crystal; case; theory; remark; ¹⁷O QCC (C_Q) [MHz]
amorphous form of InGaZnO4; O atom (bonded to 3 In and 1 Zn at 2.08 to 2.16 Å), pristine, quenched model 3; LAK on r2SCAN geometries; "such values missed their lab check; a learned potential made the glass"; 1.04
a-GaZnO (Ga:Zn = 5:1); "O atom (bonded to 2 Ga and 1 Zn; 2.85 Å from the defect) at interstitial H (charge -1; as a hydroxyl; nearest metals Ga at 2.6 Å, Zn at 2.7 Å, Ga at 3.1 Å, Ga at 3.2 Å and Ga at 3.3 Å)"; LAK on r2SCAN geometries; "such values missed their lab check; a learned potential made the glass; metals trap two of the electrons, and in HSE06 such forms are almost never as stable as charge +1; includes a lasting rearrangement of the glass"; 6.24